Calculated properties

compound & symmetry & case & method & remark & line resistivity at 295 K (5 nm CD, aspect ratio 1) [uOhm cm] & line resistivity at 295 K (10 nm CD, aspect ratio 1) [uOhm cm] & line resistivity at 295 K (20 nm CD, aspect ratio 1) [uOhm cm] \\
\hline
B2 MgAu & Pm-3m & (110) top surface, current in that plane and perpendicular to [001], single crystal with fully diffuse surfaces & r2SCAN + a Boltzmann size-effect model & not checked against measurements; its bulk resistivity comes from a calculation that missed its lab check & 25.9 & 15.5 & 10.3 \\